Computed values

4H-SiC (P63mc), S on C's site next to vanadium (V, which isn't a vacancy) on Si's site, 4H polytype, charge +3, on the C site with 4 Si at 1.89 Å and the Si site with 4 C at 1.88 to 1.89 Å, atom: S with 3 Si at 2.20 Å and 1 V at 2.47 Å, part of the defect by PBEsol ΔSCF on r²SCAN geometries (remark: such values missed their lab check, which had only other elements) -> S 2p core-level binding energy shift relative to substitutional S on the C site in charge state +2 -0.08 eV
amorphous HfO2 on monolayer WS2, S atom (bonded to 3 W at 2.37 to 2.38 Å; 3.2 Å from the defect's centre; 1.4 Å into the monolayer WS2 from the other interface) at an S vacancy (charge -1; spin moment 1 μB; 1.5 Å into the monolayer WS2 from the interface) in a stack by r²SCAN ΔSCF on HSE06+D3(BJ) geometries (remark: atoms' shifts narrowly missed their lab check; one small model of the interface; the mean of any spin-split line) -> ΔE_B(S 2p) relative to the same atom in the defect-free system -0.52 eV